Computed values

According to PET-MAD-S 1.6 (machine-learned potential), cubic MoNb in Pm-3m has a longitudinal speed of sound in a polycrystal of 4.994 km/s, a transverse speed of sound in a polycrystal of 2.558 km/s and an elastic Debye temperature of 332.7 K. When Nb0.5Mo0.5 (alloy, bcc, Im-3m) is measured, the Debye temperature is 380 K (calorimetric). According to PET-OMat-S (machine-learned potential), CsCl-type AuMg has a longitudinal speed of sound in a polycrystal of 3.489 km/s, a transverse speed of sound in a polycrystal of 1.787 km/s and an elastic Debye temperature of 227.2 K.